fcc platinum(111)/silica(101) [P41212] was studied in r²SCAN+rVV10, where its shortest film–substrate distance equals 2.18 Å and its interfacial dipole equals -2.03 eV.

Within r²SCAN+rVV10, Pm-3m Pd3Sn(100) on I4/mcm Fe2B(101) is found to have a work of separation of 3.69 J m-2, a shortest film–substrate distance of 2.17 Å and a work function of the film minus that of the substrate of 0.806 eV.

rock-salt magnesium oxide (100)/tetragonal BaCu2O2(001), fit 2 was studied in r²SCAN+rVV10, where its work of separation equals 0.811 J m-2, its shortest film–substrate distance equals 2.10 Å and its interfacial dipole equals 0.922 eV.

Within r²SCAN+rVV10, Fm-3m Ag(100) on P4/nmm BaHBr(001) is found to have a shortest film–substrate distance of 3.08 Å and an interfacial dipole of 0.374 eV.

tetragonal barium orthostannate (001) with a cubic Pd3Sn(100) overlayer was studied in r²SCAN+rVV10 with HSE06 band edges (remark: this method failed a lab check: a barrier's change between two metals on one substrate), where its electron injection barrier equals 2.05 eV and its hole injection barrier equals 2.37 eV.

Within r²SCAN+rVV10 with HSE06 band edges, a film of monoclinic arsenic telluride (201) on tetragonal AlInAs2(100) [zincblende (110)] is found to have a valence-band edge of the film above that of the substrate of 0.118 eV and a conduction-band edge of the film above that of the substrate of -0.615 eV.

Within r²SCAN+rVV10 with HSE06 band edges, Fddd RuGa2(001) on F-43m GaAs(111)B is found to have a valence-band edge of the film above that of the substrate of 0.505 eV and a conduction-band edge of the film above that of the substrate of -0.212 eV.

Within r²SCAN+rVV10, half-Heusler HoNiSb(110)/cubic strontium titanate (110) is found to have a work of separation of 1.71 J m-2, a shortest film–substrate distance of 1.99 Å and an interfacial dipole of -0.0854 eV.

Within r²SCAN+rVV10 with HSE06 band edges, tetragonal hafnium oxide (100) with a fcc gold(111) overlayer, fit 4 (remark: this method failed a lab check: a barrier's change between two metals on one substrate) is found to have an electron injection barrier of 3.38 eV and a hole injection barrier of 2.93 eV. As measured, Au on HfO2 has a Schottky barrier for electrons of 3.7 eV (film, internal photoemission).

c-BN(110)/orthorhombic Ca3VN3(100), fit 2 was studied in r²SCAN+rVV10, where its work of separation equals 0.464 J m-2, its shortest film–substrate distance equals 2.71 Å and its interfacial dipole equals 1.50 eV.

Within r²SCAN+rVV10, orthorhombic strontium bismuth tantalate (100)/tetragonal InGaP2(001) [zincblende (100)] is found to have a work of separation of 1.27 J m-2, a shortest film–substrate distance of 1.93 Å and an interfacial dipole of 0.632 eV.

the cobalt aluminide (110)/lanthanum aluminate (10−10) interface was studied in r²SCAN+rVV10 with HSE06 band edges, where its electron injection barrier equals 1.87 eV.

Within r²SCAN+rVV10, orthorhombic Nb2B3(010)/cubic lead selenide (110) (remark: this method failed a lab check: work of separation) is found to have a work of separation of 2.14 J m-2.

antiperovskite Ti3InN(111)/fcc gold(111) was studied in r²SCAN+rVV10, where its work of separation equals 3.67 J m-2, its shortest film–substrate distance equals 2.78 Å and its work function of the film minus that of the substrate equals -0.581 eV.

Within r²SCAN+rVV10 with HSE06 band edges, cubic boron arsenide (110) with a fcc silver(110) overlayer (remark: this method failed a lab check: a barrier's change between two metals on one substrate) is found to have an electron injection barrier of 1.35 eV and a hole injection barrier of 0.405 eV.

Within r²SCAN+rVV10 with HSE06 band edges, F-43m ZnSe(110) on Fm-3m LiBr(100) is found to have a valence-band edge of the film above that of the substrate of 1.39 eV and a conduction-band edge of the film above that of the substrate of -2.40 eV.